Computed values

* OH-terminated α-cristobalite SiO2(101) bearing 4.9 single Si–OH groups per square nanometer, C atom (bonded to 3 H and In; one of 3 alike) of intact adsorbed InMe3, coverage 0.61 × 10¹⁴ cm⁻²: r2SCAN+rVV10 carbon–hydrogen bond length 1.09 Å, carbon–indium bond length 2.18 Å, vertical position with respect to the top non-H surface atom prior to adsorption 1.2 Å
* gaseous Ni(CO)4, name: tetracarbonylnickel: ωB97M-V//ωB97X-D3(BJ) (remark: not checked against measurements; unsure, as CCSD(T) disagrees; the double hybrid and the other functionals disagree) ionization energy without geometry relaxation 8.40 eV
* product complex of the gas-phase reaction Hf(CH3O)(MeCp)2(CH3) + Si(NH2)4 → Hf(CH3O)(MeCp)2(NH2) + Si(CH3)(NH2)3, singlet; second reactant: a molecular model of an amino group; surface modeled: silicon nitride: ωB97X-D3(BJ) separation of the silicon and carbon atoms between which the reaction forms a bond 1.87 Å, Si-C Mayer bond order (bond formed by the reaction) 1.14
* the reaction cyclo[CCCH2CH2CCHCH2CH]* + O* → cyclo[CCCH2CH2CCCH2CH]* + OH* on Rh(211): rev-vdW-DF2 (remark: not checked against measurements) ΔrE for separately adsorbed species -0.78 eV